First-principles data

| Compound | Symmetry | Case | Theory | Result | lab value |
|---|---|---|---|---|---|
| Sn2S3 | R-3, rhombohedral | - | G0W0 with spin-orbit coupling | theoretical electronic band gap 1.23 eV | Sn2S3 (Pnma): band gap = 1.09 eV |
| HfTe3 | P2_1/m, monoclinic | scheme: MBD-FI, parts: layers | HSE06+TS | E_exf (HSE06+TS) 30.0 meV/Å^2 | - |
| MoNaK2O5 | Pbcm, orthorhombic | - | r2SCAN+U | density 2.97 g cm⁻³; energy above the convex hull of competing phases 133 meV atom⁻¹ | - |
| Cr2AgSe4 | R-3m, rhombohedral | - | DFT (r2SCAN) | total magnetic moment per atom 0.74 Bohr magnetons per atom | - |
| Be3CdTe4 | Pmn2_1, orthorhombic | (210)-oriented surface | r2SCAN+rVV10 | ionization potential (IP) 5.50 eV | - |
| Nb4Ba2O7 | I4/mmm, tetragonal | - | DFT (PBEsol) | density 6.82 g cm⁻³; energy above the convex hull of competing phases 59 meV atom⁻¹; density of states at the Fermi energy 0.28 per eV per atom | - |
| Ti10Cs3O10N5 | C2/m, monoclinic | - | DFT (r2SCAN) | E_f -2.56 eV atom⁻¹ | - |
| SbO(PO4) | P4/n | - | r2SCAN+rVV10 | density 5.08 g cm⁻³; energy above the convex hull of competing phases 29 meV atom⁻¹; cohesive energy E_c 4.90 eV atom⁻¹ | - |
| Fe7Mn2Si3 | Cmcm, orthorhombic | (010)-oriented surface | RPBE | RPBE adsorption energy of N -0.77 eV | - |
| Zr3LuN4 | Pm-3m, cubic | - | DFT (r2SCAN) | density 8.54 g cm⁻³; energy above the convex hull of competing phases 16 meV atom⁻¹; cohesive energy E_c 7.04 eV atom⁻¹; density of states at the Fermi energy 0.27 per eV per atom | - |
| W3Ni2CdBa6O18 | P-3m1, trigonal | - | DFT (r2SCAN) | overpotential for water oxidation to O₂ 0.57 V; ΔG_O* − ΔG_OH* 1.80 eV; Gibbs free energy of OH adsorption 0.66 eV; absolute deviation of ΔG_O − ΔG_OH from 1.6 eV 0.20 eV | - |
| pre-perovskite TiPbO3 | I4/m, tetragonal | (310)-oriented surface | DFT (r2SCAN) | surface energy γ 0.50 J/m² | - |